Simulation summary

Within LDA, ThCu₂Sb₂ [P-3m1] is found to have a formation energy per atom of -0.4 eV per atom.